LDA run on WC-type ruthenium monoboride, under 6 GPa pressure finished: V/N = 9.6 Å³ per atom
PBEsol run on trigonal Mg4SnSiO8 in P3m1, no. 156, [1-100] axis strained uniaxially by -1% finished: V/N = 11.3 Å³ per atom